Computed values

Ga2AsP(100) (P-4m2) [zincblende (110)]/AlAs(110) (F-43m); r2SCAN+rVV10 with dielectric-dependent hybrid r2SCAN band edges (remark: not checked against measurements); valence offset (film less substrate) 0.46 eV; conduction offset (film less substrate) 0.06 eV
I-42d AgAlS2(110) on Cmcm InBr(111); r2SCAN+rVV10 with HSE06 band edges; valence offset (film less substrate) -1.25 eV; conduction offset (film less substrate) 0.63 eV
InP(110) (F-43m)/AlGaAs2(112) (P-4m2) [zincblende (110)], fit 2; r2SCAN+rVV10 with dielectric-dependent hybrid r2SCAN band edges (remark: not checked against measurements); valence offset (film less substrate) -0.11 eV; conduction offset (film less substrate) -0.43 eV
LaGaO3(110) (Pnma)/BeO(0001)A (P6_3mc); r2SCAN+rVV10 with HSE06 band edges; valence offset (film less substrate) 3.56 eV; conduction offset (film less substrate) -0.53 eV